First-principles data

Crystal  Functional  Remark  Substitution energy (Ti taken from solid Ti, Nb returned to solid Nb) [eV]
single titanium atom substituted into the niobium lattice 4.6 Å beneath the (110) face  RPBE on rescaled rev-vdW-DF2 geometries  the same calculation in rev-vdW-DF2 missed its lab check on pure metals  0.07